[r²SCAN] interstitial F in amorphous In-Zn-O with an In/Zn atomic ratio of 1/3, charge -1, as a fluoride ion, with F bonded to Zn at 2.04 Å, Zn at 2.11 Å, In at 2.56 Å (remark: a learned potential made the glass): highest harmonic frequency from a partial Hessian of the defect atoms only = 325 1/cm, net charge on that F (Bader partitioning) = -0.81 e
[r2SCAN+rVV10] polar orthorhombic (Pca21) HfO2 with Tm on 12.5% of the cation sites and compensating vacancies on 3.12% of the O sites, stress-free, one quasi-random Hf28Tm4O62 cell: density = 10.254 g/cc, effective infrared-active mode frequency = 290 1/cm